DFT results

- CdZnSSe(11-20) [R3m, rhombohedral], 8.1-Å-thick slab: hybrid DFT (HSE06) ionization energy 6.49 eV
- zinc-blende InP(110) [F-43m, cubic], 10.5-Å-thick slab: DFT-PBE ionization energy 5.18 eV; vs measured: ionisation energy 5.69 eV (zincblende, (110) face, 300 K, photoemission)